First-principles data

compound	space group	case	functional	remark	result	experiment
B27 iron monoboride	-	biaxially strained by +2% in the (001) plane	GGA-PBEsol	-	net magnetic moment μ 0.59 μ_B/atom	unstrained FeB (FeB type, Pnma): saturation moment per atom 0.56 μB (bulk magnetic measurements)
Sc3In2AlN6	C2/m	+1.5% biaxial strain in the (001) plane	GGA-PBE	-	direction-averaged hole mass mh (harmonic mean) 0.622 m0; elastic strain energy 6.140 meV/atom; direction-averaged in-plane stress σip (positive for tension) 5.791 GPa	-
MgZn3Se4	Pmm2	-	LAK	-	heat of formation -1.03 eV atom⁻¹	-
Ge3Si5	Cm	ε_[100] = -1.5%, uniaxial	GGA-PBEsol	doubtful	CBM effective mass 0.26 m0	-